First-principles data

| crystal | symmetry | theory | calculated VBM–CBM gap [eV] |
|---|---|---|---|
| HfMoC | No. 62 | r2SCAN | 0.0 |